Calculated properties

With r2SCAN+rVV10, we obtain for a parallel bilayer of GaSe-type AlSe on ZrS2 midway between AbC AbbA and AbC BccB stacking (stacking written from the bottom layer up, anion sites capitalized, lattice mismatch fully accommodated by strain) (remark: not checked against measurements) an energy relative to AbC AbbA stacking of 18.00 meV per unit cell, an interlayer distance between facing atomic planes of 3.290 Å and a potential step (top vacuum minus bottom vacuum) of 93.0 mV.

With optB86b-vdW, we obtain for a bilayer of GaSe-type Ga2SeTe (Se-Ga-Ga-Te from the bottom) on SnSe2 in AbC CaaC stacking (stacking written from the bottom layer up, anion sites capitalized, lattice mismatch fully accommodated by strain) (remark: not checked against measurements; rough, as the gap is nearly or fully closed; sensitive to the choice of valence shells) an energy relative to AbC AbbA stacking of 94.96 meV per unit cell and an interlayer distance between facing atomic planes of 3.819 Å.

Calculations on a bilayer of GaSe-type Ga2SSe (S-Ga-Ga-Se from the bottom) on ZrS2 in AbC BccB stacking (stacking written from the bottom layer up, anion sites capitalized, lattice mismatch fully accommodated by strain) with optB86b-vdW (remark: not checked against measurements; sensitive to the choice of valence shells) yield an energy relative to AbC AbbA stacking of 17.83 meV per unit cell and an interlayer distance between facing atomic planes of 3.104 Å.

Calculations on a bilayer of GaSe-type GaInS2 (S-Ga-In-S from the bottom) on PtSe2 with its upper layer shifted 7/12 of the cell's long diagonal from AbC CaaC stacking (planes lettered upward from the bottom, anions in caps, common lattice by strain, AbC AbbA at slide fraction 1/3) with r2SCAN+rVV10 (remark: not checked against measurements) yield an energy relative to AbC AbbA stacking of 10.89 meV per unit cell, an interlayer distance between facing atomic planes of 3.230 Å and a potential step (top vacuum minus bottom vacuum) of -352.6 mV.